First-principles data

According to rev-vdW-DF2, the band of the Si-O stretch of OH bonded to Si (mixed with the bend of OH bonded to Si; motion of the slab's own bonds; 9 modes per cell) at the reacting site before the step O-H* + Hf(OMe)4 → O-Hf(OMe)3* + MeOH on α-cristobalite SiO2(101) with 4.9 single silanols per nm² (1.6 nm² cell) (remark: such values missed their lab check in r2SCAN+rVV10) has a mean harmonic wavenumber weighted by IR intensity of 900 cm-1.